## Co₂PdPtMn₈ (space group C2/m), same cell size and shape as Co₂PdPtNi₈
HSE12s results
magnetic moment per atom: 2.9 μ_B/atom

## NaGaGeSe₄ (space group I4̄), same cell size and shape as AgGaGeSe₄
MACE-MPA-0 (machine-learned potential) results
K0: 34 GPa